Simulation summary

[r2SCAN+rVV10] otherwise H-terminated Si(110), reaction Si3H8(g) → SiH(SiH3)2* + H* (dissociative adsorption) at two top atoms that surface each other across a trough (bare Si and bare Si), in-plane supercell area 1.25 nm² (remark: the saddle may be that of another motion): R(Si-Si) in the transition-state geometry, new bond = 3.48 Å, d(H–Si) at the TS (bond formed) = 1.71 Å, TS bond length of the Si–H bond that is cleaved = 1.63 Å, lower bound on ν_imag at the transition state = 49 cm⁻¹